We ran r²SCAN-L on Bi2SnIn9 in P4/mmm (biaxially strained by -1% in the (001) plane) and found that its density of electronic states g(E) within roughly 0.4 eV on either side of the Fermi level is 0.502 states/eV per atom.